1. pseudomorphic Ru film on Ag(110), 1 monolayer: r2SCAN+rVV10 electronic work function (EWF) 4.22 eV, shortest distance between the first layer and substrate Ag atoms 2.76 Å, QTAIM (Bader) charge per atom of the first layer 0.09 e, unsigned Hirshfeld spin moment per atom in the outermost layer 2.42 μ_B, surface-layer d-band centre with respect to the Fermi level -1.18 eV
2. gas-phase electron-impact dissociative ionization CHFCl + e⁻ → H⁺ + CFCl + 2e⁻: r2SCAN-D4//ωB97X-D3(BJ) (remark: not checked against measurements) 0 K thermochemical threshold energy 17.01 eV
3. silyl-transfer reaction CuI + SiH4 → Cu(SiH3) + HI in the gas phase: ωB97M-V//ωB97X-D3(BJ) (remark: not checked against measurements; the saddle lies below the separated products) enthalpy barrier at 298 K with respect to the free reactants on the singlet potential energy surface 92.6 kJ/mol
4. gaseous Si(CF3)F, name: fluoro(trifluoromethyl)silicon: ωB97X-D3(BJ) Hirshfeld charge of the silicon atom 0.39 e, net charge on the trifluoromethyl ligand from Hirshfeld population analysis -0.20 e, Hirshfeld net atomic charge of the lone F substituent at the central Si -0.18 e
5. amorphous In-Ga oxide (In:Ga = 1:2), O atom (bonded to 1 In and 3 Ga; 3.93 Å from the defect) at interstitial H (charge +1; as a hydroxyl; nearest metals Ga at 2.5 Å, Ga at 2.6 Å, In at 2.7 Å, Ga at 2.7 Å and In at 2.9 Å): LAK on r2SCAN geometries (remark: such values missed their lab check; a learned potential made the glass; includes a lasting rearrangement of the glass) ¹⁷O quadrupole coupling constant (C_Q) 3.38 MHz
6. 4H-silicon carbide, carbon divacancy (V_C–V_C), on the hexagonal site of C and the quasi-cubic site of C, net spin 1 μB at charge +3 and 0 μB at charge +2: r²SCAN (remark: the pair isn't bound at some charges; such values missed their lab check) E_rel (q = +3, from the q = +2 geometry) 0.60 eV, E_rel (q = +2, from the q = +3 geometry) 0.56 eV
7. MoSi2-type Ti2Zn (I4/mmm): RPBE//rev-vdW-DF2 (remark: not checked against measurements) formation energy -0.15 eV/atom
8. a-In2O3, O atom (bonded to 4 In; 2.34 Å from the defect) at interstitial H (charge -1; as a hydroxyl; nearest metals In at 2.5 Å, In at 2.5 Å, In at 2.6 Å, In at 2.8 Å and In at 2.8 Å): r²SCAN (remark: not checked against measurements; a learned potential made the glass; it may ionize in a larger cell; metals trap two of the electrons, and in HSE06 such forms are almost never as stable as charge +1; includes a lasting rearrangement of the glass; without the cell's charged background, about 0.2 eV higher per unit of positive charge; with the core hole its sign may differ) initial-state contribution to the O 1s binding energy shift from the average over O atoms in the defect-free film 0.35 eV, initial-state contribution to the O 1s binding energy shift, referenced to the same atom with no defect present -0.06 eV